BaLaO5Ti2 (P4/mmm, No. 123), neutral native lanthanum interstitial (La_i), 36-atom simulation cell by DFT-HSE06 -> average DOS within approximately ±0.4 eV of the Fermi level 0.251 states/eV per atom